First-principles data

At the rev-vdW-DF2//r2SCAN+rVV10 level, tetrakis(dimethylamido)hafnium adsorbed on a full inhibitor layer of octylphosphonic acid (bound by OctPO3H2 → PC8H18O3* + ½ H2; 5.7 per nm²) on bare Ru(0001) (1.57 nm² cell) (remark: not checked against measurements) shows a molecular adsorption energy (negative if bound) of -0.51 eV.